First-principles data

compound, symmetry, case, method, result
rhombohedral Sr₄SnO₆, R3̄c, at 300 K, r2SCAN meta-GGA, median heat-carrier MFP 22 nm; κ-weighted median phonon speed 2.8 km s⁻¹; median phonon lifetime (heat-carrying modes) 6.4 ps
Ca2SnO4, Imma, at 300 K, r2SCAN meta-GGA, phonon frequency below which 50% of the heat is carried 65 1/cm; phonon frequency below which 90% of the heat is carried 187 1/cm